Compound	Space group	Case	Theory	Wire grid polarizer contrast ratio at 274 nm [dB]	Wire-grid transmittance T at λ = 274 nm [%]
BaLaCuO<sub>5</sub>B	P4bm, no. 100	gap: HSE06, wavelength: 274, period: 76, width: 23, height: 113	Meep, on r2SCAN with the gap of HSE06	3.2	74